Simulation summary

a bilayer of α-In2Se3-type In2S3 (fourfold side up) on α-In2Se3-type In2S3 (fourfold side down) sliding from AbBcA BaCcB to AbBcA CbAaC stacking, at +2% biaxial strain, sites lettered from the bottom, anions in capitals by r2SCAN+rVV10 (remark: not checked against measurements) → Frenkel-Kontorova shear soliton energy 0.760 eV/nm, γ_DW (tensile, Frenkel-Kontorova) 1.381 eV/nm, Frenkel–Kontorova soliton width for a tensile wall 5.74 nm
WSSe bilayer sliding from AbA BcB to AbA CaC stacking, lower layer Se-W-S and upper layer S-W-Se from the bottom, vertical pressure P_z = 8 GPa, site labels in bottom-up order, uppercase anions by rev-vdW-DF2 (remark: not checked against measurements; sensitive to the choice of valence shells) → Frenkel-Kontorova shear soliton energy 1.892 eV/nm, γ_DW (tensile, Frenkel-Kontorova) 2.978 eV/nm, Frenkel–Kontorova soliton width for a tensile wall 3.32 nm